Calculated properties

| formula | space group | case | functional | formation energy per atom [eV per atom] |
|---|---|---|---|---|
| As2OS2 | P4/nmm, #129 | - | vdW-DF-cx | -0.37 |
| MgTa2O6 | Pnma | - | hybrid DFT (HSE06) | -2.91 |
| V3Al2C | P4132 | - | DFT (r2SCAN) | -0.47 |
| Zn2Y2Te | P-6m2, #187 | - | r2SCAN+rVV10 | -0.90 |
| TiMg4N4 | Cmcm, #63 | - | DFT (r2SCAN) | -1.08 |
| W2CuLi2O8 | P-1, #2 | - | r2SCAN+U | -2.09 |
| Zr3RuO | Pnma | no spin | DFT (r2SCAN) | -1.43 |
| CaTlCs2Br6 | Fm-3m, #225 | - | r2SCAN+rVV10 | -1.70 |
| La8Ge5Te | I-4, #82 | - | DFT (r2SCAN) | -1.07 |
| Zr4GaC2 | P63/mmc | - | DFT (r2SCAN) | -0.78 |
| HgAg2GeSeS3 | Cm, #8 | - | DFT (r2SCAN) | -0.28 |
| La2Ba2Se5 | Cmcm, #63 | - | r2SCAN+rVV10 | -2.33 |
| TlAg4Se3 | P4/mmm | - | r2SCAN+rVV10 | -0.15 |
| SiTe2 | P-3m1, #164 | - | vdW-DF-cx | 0.03 |
| K2CN2 | C2/m, #12 | - | r2SCAN+rVV10 | -0.63 |
| AlOs2Tb2 | Immm, #71 | - | DFT (r2SCAN) | -0.44 |